Computed values

DD-PBE0 on HSE06 geometries gives Li on Al's site next to Y on Al's site in wurtzite AlN (P63mc) (charge -1, spin 1/2, about Cs symmetry) a net spin on all the Al atoms of 0.01 electrons, a net spin on all the Li atoms of 0.01 electrons, a net spin on all the N atoms of 0.96 electrons and a net spin on all the Y atoms of 0.02 electrons.